{"formula": "Zn and Si co-doped wurtzite AlN (8.33% and 8.33% of cation sites, respectively)", "case": "(0001) layer biaxially strained by +3%, one Al40Zn4Si4N48 quasirandom cell, no configurational averaging", "xc": "DFT (PBEsol)", "remark": "not checked against measurements", "static relative permittivity εr normal to c at constant strain": 9.35, "κ33 (static, fixed strain)": 11.03}
{"formula": "zincblende gallium phosphide", "case": "antisite phosphorus on the gallium sublattice (P_Ga), charge +2, Td symmetry, local vibrational mode: the only one found about its light atoms, 3-fold degenerate", "xc": "r2SCAN meta-GGA", "remark": "further local modes may be missing; may lie within the host's longitudinal optical band", "fractional contribution of the defect's phosphorus atom to the kinetic energy of the mode": 0.49, "fraction of the mode's kinetic energy on one P atom 2.25 Å from the defect P (largest among 4 such atoms)": 0.09, "mode kinetic energy fraction on the 2nd largest contributor of the 4 P neighbors 2.25 Å from the defect's P": 0.09, "fraction of the mode's kinetic energy on one P atom 2.25 Å from the defect P (3rd largest among 4 such atoms)": 0.09, "4th largest fractional contribution to the kinetic energy of the mode among the 4 phosphorus atoms 2.25 Å from the defect's phosphorus atom": 0.09}
{"formula": "gaseous W(O)Me⁻", "case": "triplet, anion of: methyloxotungsten", "xc": "r²SCAN-D4//ωB97X-D3(BJ)", "remark": "the singlet is spin-contaminated, so the true gap is probably about twice this", "electronic energy difference (singlet minus triplet) [eV]": 0.03}
{"formula": "Pt5La", "sg": "No. 191", "case": "after r2SCAN structural relaxation", "xc": "r²SCAN with spin–orbit coupling", "⟨vF⟩ [×10⁵ m/s]": 4.58}
{"formula": "tungsten (W)", "sg": "No. 229", "case": "fluorine interstitial (F_i), lowest-energy site, F coordinated by 4 W, F from HF with H2 released", "xc": "RPBE on rescaled r²SCAN geometries", "remark": "not checked against measurements", "dissolution energy neglecting zero-point vibrations [eV]": 6.00, "solution energy with zero-point vibrational energy (ZPVE) evaluated at the r2SCAN level [eV]": 5.99}
{"formula": "otherwise H-terminated Si(001)-2×1", "case": "band of the twist of BH2 bonded to two Si (mixed with the wag of H bonded to B and Si; one mode per cell) at the reacting site after the step B2H6(g) → BH3* + BH3(g) (at the two atoms of one dimer (bare Si and bare Si)), A_cell = 2.4 nm²", "xc": "r²SCAN+rVV10", "remark": "the product may have lower forms", "harmonic normal-mode frequency [cm⁻¹]": 936, "harmonic freq. (deuterated, H → D) [cm⁻¹]": 672}
{"formula": "aqueous [In(CH3N5)(OH)2(H2O)3]⁺", "case": "distorted octahedral, singlet, ligand bound by 1 ring N, protonated at ring N; ligand, in any protonation state: 5-aminotetrazolate", "xc": "B3LYP-D4/C-PCM with no outer waters", "highest harmonic frequency [cm⁻¹]": 3811}
{"formula": "Cu(100)-supported Au3 cluster", "case": "non-reacted adsorption configuration", "xc": "DFT (PBEsol)", "remark": "the same calculation in r2SCAN+rVV10 missed its lab check", "energy of the heaped or upright form less the flat-lying form [eV]": 1.24}